Computed values

ordered Sn0.5Ge0.5Sb2Te4 (No. 12) by HSE06@PBE (remark: doubtful: the step to a band edge, which was taken from another method's bands, may not hold here) -> computed E_g (direct) 0.287 eV
ordered Al1.5In0.5O3 (No. 8) by SevenNet-l3i5 (machine-learned potential) -> incompressibility 160 GPa
ordered Mg0.5Cd0.5Te (No. 156) by DFT (PBE) -> lattice constant a 4.643 angstrom, unit-cell parameter c 7.577 angstrom, density 4.601 g/cm3, avg. NN distance r_NN 2.833 angstrom, average bond length from Te to its 4 closest atoms 2.843 angstrom
wurtzite GaP (No. 186), (10-10) face, slab thickness = 13.2 Å by PET-OMat-S (machine-learned potential) -> specific surface energy 0.65 J m⁻²; vs measured: GaP (F-43m): surface energy 2.6 J/m² (single crystal, (100) face, indentation bend fracture)
ordered AlP0.2As0.6Sb0.2 (No. 8) by DFT (PBEsol) -> V/N 23.5 Å^3/atom
gallium aluminum antimonide Ga2AlSb3 (No. 6) by r2SCAN meta-GGA -> lattice constant a 7.528 angstrom, lattice parameter b 4.354 angstrom, unit-cell parameter c 10.65 angstrom
Ge4 Nb1 Si2 Ta2 (No. 21) by PET-OMat-S (machine-learned potential) -> frequency of the lowest Γ-point optical mode (negative values denote imaginary frequencies) 95.91 1/cm
vanadium platinum silicide VPtSi, slab model of the (110) surface, thickness t ≈ 8 Å (ordered-cell indices), Pb substitution at the outermost Si sites by vdW-DF-C09 -> VBM depth below vacuum 4.30 eV
Bi1 Cd1 Cl1 S2 (No. 62) by MACE-MPA-0+D3(BJ) (machine-learned potential) -> formation energy from the elements -0.81 eV per atom
aluminum gallium arsenide Al2GaAs3 (No. 119), (100) face, slab thickness = 4.0 Å by DFT (PBE) -> computed E_gap 1.78 eV
ordered Ge1.5Si1.5N4 (No. 5), aluminum at the silicon position (site 2 of 2), 1 out of 6 by MACE-MPA-0 (machine-learned potential) -> substitutional energy 0.17 eV
titanium vanadium silicide TiVSi4 (No. 5) by DFT (PBEsol) -> lattice constant a 3.451 angstrom, lattice parameter b 13.02 angstrom, unit-cell parameter c 3.551 angstrom
ordered In0.5Ga0.5Se0.5Te0.5 (No. 160), two-dimensional crystal, layer count 2 by HSE06 hybrid DFT -> computed E_g (direct) 0.931 eV
Bi1 I2 Sb1 Se2 (No. 26), two-dimensional crystal, layer count 2 by PBE+D3(BJ) -> CBM depth below vacuum 4.63 eV
niobium oxide NbO2 (No. 12), (100) face, slab thickness = 18.5 Å by CHGNet 0.3.0 (machine-learned potential) -> specific surface energy 0.91 J m⁻²
Ge2 Ni3 Pt1 Si2 (No. 6) by DFT (PBE) -> average bond length from Ni to its 10 closest atoms 2.575 angstrom, average bond length from Pt to its 10 closest atoms 2.659 angstrom